First-principles data

In₆ReO₁₂ (space group R3̄), neutral native O interstitial (Oᵢ), 38-atom supercell, referenced to the pure elements
functional: GGA-PBEsol
E_f: -0.79 eV

TiHfNbC₃(110) (space group I4mm), thickness t = 8.9 Å
functional: GGA-PBEsol
calculated band gap E_g: 0.00 eV

ScBiSb2Te6 (space group R3m), Hf substituting for Bi, 1 in 4
functional: r2SCAN+D3(BJ)
calculated largest energy gap near the Fermi level: 0.482 eV
calculated HOMO-LUMO energy gap ΔE_HL: 0.000 eV

CdAs₂ (space group Pna2₁)
functional: GGA-PBEsol
atomic volume: 27.0 Å³ per atom

Ti₂Pt₂Pd (space group P4/mbm), neutral H interstitial (Hᵢ), 30-atom supercell, referenced to the pure elements
functional: PET-OMat-S (machine-learned potential)
E_f: 0.00 eV

Ba8Pt2Pd3 (space group C2/m), neutral Pt-on-Pd antisite (site 2 of 2), 26-atom cell, from the pure elements
functional: HSE
remark: doubtful: it includes the strain energy of another functional's geometry
E_f: -0.52 eV

CdGePAs (space group Cc)
functional: GGA-PBEsol
polycrystalline shear modulus in the Voigt-Reuss-Hill approximation: 32.75 GPa
Young's modulus E in the Hill approximation: 84.45 GPa
ν_H: 0.289
polycrystalline P-wave velocity: 4.634 km/s
transverse acoustic velocity v_T in polycrystalline form: 2.523 km/s

Y₃NiCu₂Al₃(101̄0) (space group P6̄2m), thickness t = 12.0 Å
functional: HSEsol
remark: doubtful: it includes the strain energy of another functional's geometry
surface energy: 1.54 J/m^2

TiCr2TeS5 (space group Cm)
functional: rVV10
atomic volume: 20.2 Å³ per atom

InGa₃N₂As₂(112̄0) (space group P3m1), thickness t = 3.6 Å
functional: GGA-PBEsol
CBM depth below vacuum: 3.56 eV

W₄Mo₂C₃ (space group Cm)
functional: OFR2
remark: doubtful: it includes the strain energy of another functional's geometry
formation energy: -0.08 eV/atom

Y₂NiZn₇ (space group P4̄m2), neutral native Zn interstitial (Znᵢ), 30-atom supercell, referenced to the pure elements
functional: OFR2
remark: doubtful: it includes the strain energy of another functional's geometry
E_f: 0.40 eV